Calculated properties

Calculations on hexagonal LiBaBi [P63/mmc] with r2SCAN+rVV10 yield a nearest neighbours (Li–Bi) of 2.88 Å and a nearest neighbours (Li–Ba) of 3.68 Å.